Calculated properties

With DFT (r2SCAN), we obtain for monoclinic Fe4Pt2Pd2Ni (C2/m) an E_f of -0.18 eV per atom.
With r²SCAN+SOC, we obtain for the (110) surface of CaYAuGe (F-43m) (5.0 Å film) a theoretical direct gap Eg,dir of 0.551 eV.
With r²SCAN+SOC, we obtain for the (101) face of tetragonal palladium(II) selenide (P4_2/mmc) (9.5 Å film) (remark: doubtful: the gap is so narrow that the bands may be crossed or inverted) a theoretical energy band gap of 0.06 eV. Measurements on PdSe (B34, P42/m) find a band gap of 0.2 eV (polycrystal, thermal gap, n-type).
With hybrid DFT (HSE06), we obtain for a mercury-on-cadmium substitution (Hg_Cd) in tetragonal Y2CdGe2 (P4/mbm) (1 in 6) a ΔE_sub of 0.16 eV.